Computed values

Within r2SCAN meta-GGA, the neutral V_{Ti} defect (site 4 of 4) in ordered TiSi₀.₅Ge₀.₅ (No. 11) (32-atom cell) is found to have an average DOS within approximately ±0.4 eV of the Fermi level of 0.450 states/eV per atom.